- MnFe2Al in I4/mmm, at 3 GPa: GGA-PBEsol largest spin moment on one atom 2.125 μB
- nickel zinc zirconium oxide NiZnZrO4 in C2: r²SCAN largest spin moment on one atom 1.670 μB